Simulation summary

(0001) surface of β-Si3N4 bearing 6.0 NH2 and 6.0 NH per square nanometer, band of the symmetric N-H stretch of weakly hydrogen-bonded NH2 bonded to Si (2 modes per cell) at the reacting site after the step N-MoF5* + NH3 → N-MoF4(NH2)* + HF (earlier: MoF6 binds at N-H and loses F as HF; one surface proton had also moved), supercell cross-section 1.5 nm²; rev-vdW-DF2 (remark: the product may have lower forms); average length of the bonds undergoing the stretching vibration: 1.021 angstrom
α-cristobalite SiO2(101) with 4.9 single silanols per nm², band of the O-H stretch of weakly hydrogen-bonded OH bonded to Si (the lower in wavenumber of 2 such; one mode per cell) at the reacting site after the step O-H* + BCl3 → O-BCl2* + HCl, 1.6 nm² cell; r²SCAN+rVV10 (remark: the product may have lower forms); average length of the bonds undergoing the stretching vibration: 0.967 angstrom; k_∥ (Cartesian, interatomic, along the bond): 46.7 eV/Å²; HB length (H...Cl): 2.37 angstrom
hydroxylated α-Al2O3(0001), with 15.3 bridging OH per nm², band of the Mo-F stretch of F bonded to Mo (one mode per cell) at the reacting site after the step O-H* + (O)2MoF4* → (O)3MoF3* + HF (earlier: MoF6 binds at O-H and loses F as HF, then the grafted group loses F as HF to another O-H), 1.4 nm² cell; rev-vdW-DF2 (remark: the product may have lower forms); average length of the bonds undergoing the stretching vibration: 1.888 angstrom
otherwise H-covered Si(001)-2×1, band of the symmetric Si-H stretch of SiH3 bonded to Ge (one mode per cell) at the reacting site after the step SiH3CH3(g) → SiH3* + CH3* (at the two atoms of one dimer (bare Si and bare Ge)), 2.4 nm² cell; DFT-PBEsol (remark: the product may have lower forms); average length of the bonds undergoing the stretching vibration: 1.499 angstrom